DFT results

Crystal  Symmetry  Case  Functional  Remark  Formation energy per atom [eV/atom]
HfSn3F10  #47  -  LDA  doubtful: it includes the strain energy of another functional's geometry  -2.8
FeY2Si2  #12  -  PBE  -  -0.7
Ga2RuLi  #225  -  PBE  -  -0.3
W2MoS3Se3  -  two-dimensional crystal  PET-OMat-S (machine-learned potential)  -  -0.7
SrFCl  P63/mmc  -  PBEsol  -  -3.2
Bi4Cu2CaSr  #99  -  LDA  -  -0.4
Hg2SSe  P-4m2  -  PBEsol  -  -0.2
NbZrSr2O6  #123  -  PBE  -  -3.0
Fe3TiGe8  #21  -  LDA  -  -0.2
IrMo  #166  -  PBEsol  -  -0.1
AlNaTe2  #38  -  PBE+D3(BJ)  -  -0.4
AlRu2Mo  #225  -  MACE-MPA-0 (machine-learned potential)  -  -0.3